DFT results

fcc Ir(100) with one adsorbed Ru atom per cell, 118 Å² surface cell by r2SCAN + Boltzmann transport (remark: this method missed its lab check) => diffuseness 1 - p of electron scattering (share of drift momentum lost, 0 if specular) 0.532, added resistivity times thickness per surface of a thick film 3.95 μΩ cm nm, diffuse-scattering cross-section per defect 31.4 Å², rise in resistivity times thickness over the clean surface's, scaled to one defect per nm² 2.33 μΩ cm nm
hydrogen-passivated Si$_{0.5}$Ge$_{0.5}$(100)-(2×1) surface with a single H on every dimer atom, reaction BuSH → SBu* + H* (by S-H scission, opening one of the surface's Si-Ge bonds; BuSH = butanethiol), 1.22 nm² supercell by r2SCAN+rVV10 (remark: not checked against measurements; one random arrangement of the alloy) => reaction energy (from the separated reactants to the adsorbed products) -0.72 eV
Sr$_4$Ti$_3$O$_{10}$ in the Ruddlesden-Popper structure, (001) film clamped to the lattice of SrRuO3, space group Cmce, the ideal Ruddlesden-Popper cell's axes a ≤ b, single domain at 0 K and fixed strain by DFT-LDA (remark: the same calculation in r2SCAN+rVV10 missed its lab check; functionals disagree on whether it's polar; its symmetry isn't settled) => permittivity between fields of ±1 MV/cm (normal to the film) 34.2, polarization induced by 1 MV/cm (normal to the film) 2.94 μC/cm², energy density stored at 1 MV/cm (normal to the film) 1.47 J/cm³
B3-type ZnO with Mg at 50% cation-site occupancy, fully relaxed, single Zn$_{24}$Mg$_{24}$O$_{48}$ SQS by r2SCAN meta-GGA (remark: not checked against measurements) => lattice constant a 4.555 Å
low-density non-crystalline InGaZnO$_4$ (mass density 4.75 g/cm³), O atom (neighbours Ga at 1.84 Å (which has 4 O), Zn at 1.88 Å (3 O), Ga at 1.98 Å (3 O); 3.1 Å from the defect) at an O vacancy (charge 0; the missing O was bonded to 1 Ga and 2 Zn; nearest metals Ga at 1.5 Å, Zn at 1.7 Å, Zn at 2.8 Å, In at 3.1 Å and Ga at 3.6 Å) by r2SCAN with a full core hole (remark: such values missed their lab check; a learned potential made the glass) => shift of the onset of the O K-edge absorption (relative to the same atom without the defect) -1.09 eV, shift of the centroid of the O K-edge absorption (relative to the same atom without the defect) -0.06 eV
Σ43 (335)[1-10] symmetric tilt grain boundary in CsCl-type RhAl by r2SCAN meta-GGA (remark: not checked against measurements) => grain boundary energy 1.456 J/m², excess volume per area 0.33 Å
B3-type GaN with Sb at 4.17% cation-site occupancy, fully relaxed, single Ga$_{46}$Sb$_2$N$_{48}$ SQS by HSE06 on r2SCAN+rVV10 geometries (remark: this method missed its lab check) => computed band gap (counting any defect levels) 0.97 eV
gas-phase reaction Co(MeCp)(C4H6) → Co(MeCp) + butadiene, C4H6: butadiene by CCSD(T)//PBE0-D3(BJ) (remark: not checked against measurements; a large T1 diagnostic; the program warned about an electronic state) => bond dissociation enthalpy at 298 K 333.5 kJ/mol
*SiCl$_3$I → *SiCl$_3$ + *I on TaSi$_2$(10$\bar{1}$2) (Si-terminated) by harmonic transition-state theory on RPBE//rev-vdW-DF2 (remark: the surface itself rearranges) => log10 of the backward rate constant in s⁻¹ (300 °C, per site at unit coverages) 1.9
gaseous MoCp(OMe)⁺, quartet, cation of: (cyclopentadienyl)(methoxo)molybdenum by ωB97X-D3(BJ) => Mo-C distance (center to ligand) 2.307 Å, Mo-O distance 1.812 Å, Cp-Mo-O angle 180 degrees
molybdenum in Im$\bar{3}$m, cubic, shear displacement of 1/2[1$\bar{1}$1] across the (110) slip plane by RPBE on r2SCAN geometries (remark: not checked against measurements) => unstable stacking fault energy (relaxed only along the normal) 1373 mJ/m²
amorphous InGaZnO_x (In/Ga/Zn molar ratio 2/1/1), O atom (bonded to 2 In, 1 Ga and 1 Zn at 1.85 to 2.65 Å), quenched, defect-free, sample ID 6 by r2SCAN meta-GGA (remark: such values missed their lab check; a learned potential made the glass) => quadrupole coupling C_Q of ¹⁷O 3.66 MHz, field-gradient asymmetry η 0.38